Compound	Case	Functional	Remark	Total spin moment per cell [μ_B]	Maximum atom-resolved spin moment [μ_B]
α-BiSeO<sub>3</sub>Cl	neutral interstitial F (F<sub>i</sub>), simulation box of 24 atoms	DFT (LDA)	doubtful	0.000	0.000